Computed values

* amorphous TiO2 with 4.1 OH per nm², reaction O-H* + MoO2Br2 → O-MoO2Br* + HBr, 1.46 nm² cell, gas at 10 Pa: transition-state theory on rev-vdW-DF2//r2SCAN+rVV10 (remark: not checked against measurements; one patch of a glass that a learned potential made) Arrhenius activation energy of desorption of the gaseous product (250 °C) 0.30 eV, log10 of the rate constant of desorption of the gaseous product in s⁻¹ (250 °C) 12.3
* SiOCH, modeled as methylated amorphous SiO2 with 2.8 Si-CH3 and 1.4 OH per nm², reaction [C4H9O3P]H* + Ru(EtCp)(dmpd) → [C4H9O3P]Ru(EtCp)* + Hdmpd (Ru(EtCp)(dmpd) = (2,4-dimethylpentadienyl)(ethylcyclopentadienyl)ruthenium) at a full inhibitor layer of butylphosphonic acid (bound by BuPO3H2 + OH* → PC4H10O3* + H2O; 0.7 per nm²), 10 Pa gas pressure, 1.45 nm² cell: transition-state theory on optB88-vdW//r2SCAN+rVV10 (remark: not checked against measurements; one patch of a glass that a learned potential made; the slab may have a lower form; with estimated vibrations) Arrhenius activation energy of desorption of the gaseous product (250 °C) 1.00 eV, log10 of the rate constant of desorption of the gaseous product in s⁻¹ (250 °C) 10.1
* Cu (111), bare, reaction [C2H5S]* + Ru(tmm)(CO)3 → [C2H5S]Ru(tmm)(CO)2* + CO (Ru(tmm)(CO)3 = tricarbonyl(trimethylenemethane)ruthenium) at a full inhibitor layer of ethanethiol (bound by EtSH → C2H5S* + ½ H2; 6.1 per nm²), less one molecule per cell,, 10 Pa gas pressure, 1.48 nm² cell: transition-state theory on r2SCAN+rVV10 (remark: not checked against measurements; with estimated vibrations) Arrhenius activation energy of desorption of the gaseous product (250 °C) 0.14 eV, log10 of the prefactor of desorption of the gaseous product in s⁻¹ (250 °C) 14.0, log10 of the rate constant of desorption of the gaseous product in s⁻¹ (250 °C) 12.6
* amorphous Al2O3 surface with 7.2 OH groups per nm² after chemisorption of Mo(C6H6)2 as Mo(C6H6)* with elimination of C6H6, reaction Mo(C6H6)* + H2 → Mo(H2)* + C6H6 (with the co-reactant's H-H bond parted), 10 Pa gas pressure, 1.11 nm² cell: transition-state theory on HSE06-D3(BJ)//r2SCAN+rVV10 (remark: not checked against measurements; an upper limit; its electronic state is in doubt; one patch of a glass that a learned potential made; the adsorbed product is no minimum; the precursor's own reaction is doubtful; the slab has a lower form) Arrhenius activation energy of desorption of the gaseous product (250 °C) 0.75 eV, log10 of the rate constant of desorption of the gaseous product in s⁻¹ (250 °C) 8.1